Computed values

Within optB88-vdW//rev-vdW-DF2, decomposition of adsorbed MoO(C₂H₅)Cl₂ to adsorbed MoOCl₂ and adsorbed C₂H₅ on the Mo(110) surface (remark: the same calculation in rev-vdW-DF2 missed its lab check; the saddle is mainly another motion than the bond's breaking; further bonds break past the saddle) is found to have an Ea from the adsorbed reactant of 0.32 eV.

the reaction SiF2* → SiF* + F* on Ru(0001) was studied in optB88-vdW//rev-vdW-DF2 (remark: the same calculation in rev-vdW-DF2 missed its lab check), where its Ea from the adsorbed reactant equals 1.01 eV and its apparent activation energy relative to the gas-phase reactant equals -1.69 eV.